PBE+D3(BJ) predicts that monoclinic SnCdS2 [Cm, #8] has a density of 5.563 g/cm³, a mean distance to the nearest neighbour of 2.566 Å, a lattice constant a of 11.88 Å, a lattice constant b of 3.931 Å, a lattice constant c of 3.970 Å and a β of the conventional cell of 108.0 °.

DFT-PBEsol gives rhombohedral CdCu3SnSiO8 [R3m, #160] a density of 6.120 g/cm³, a mean distance to the nearest neighbour of 1.863 Å, a lattice constant a of 5.772 Å, a lattice constant c of 16.30 Å and a mean distance from the Cu site to its 6 nearest neighbours of 2.159 Å.

DFT (LDA) predicts that Ta4GeC3 [P-43m] (+0.5% uniaxial strain along [001]) has a density of 11.08 g/cm³, a mean distance to the nearest neighbour of 2.129 Å, a shortest distance from Ge to its first shell of neighbours of 2.507 Å, a longest distance from Ge to its first shell of neighbours of 2.507 Å and a mean transverse strain of -0.184 %.

DFT-PBEsol predicts that orthorhombic Sn2GeSiN4 [Pmc2_1, #26] has a density of 6.216 g/cm³, a mean distance to the nearest neighbour of 1.903 Å, a lattice constant a of 5.552 Å, a lattice constant b of 7.588 Å, a lattice constant c of 4.998 Å and a mean distance from the Sn site to its 4 nearest neighbours of 2.440 Å.

rev-vdW-DF2 gives B2NSb [P-6m2] a density of 4.185 g/cm³, a mean distance to the nearest neighbour of 1.934 Å, a lattice constant a of 3.349 Å and a mean distance from the Sb site to its 3 nearest neighbours of 1.934 Å.

DFT-PBEsol predicts that cubic TaPt3 [Pm-3m, #221] has a density of 20.63 g/cm³, a mean distance to the nearest neighbour of 2.794 Å, a lattice constant a of 3.951 Å and a mean distance from the Ta site to its 12 nearest neighbours of 2.794 Å.

DFT (r2SCAN) predicts that monoclinic HgMg7Te8 [Pm, #6] has a density of 4.257 g/cm³, a mean distance to the nearest neighbour of 2.798 Å, a lattice constant a of 7.921 Å, a lattice constant b of 4.586 Å, a lattice constant c of 15.18 Å and a β of the conventional cell of 100.1 °.

rev-vdW-DF2 gives rhombohedral ZrSi4C2Ge3 [R3m, #160] a density of 4.515 g/cm³, a mean distance to the nearest neighbour of 2.142 Å, a lattice constant a of 3.256 Å, a lattice constant c of 53.55 Å and a mean distance from the Zr site to its first shell of neighbours of 2.350 Å.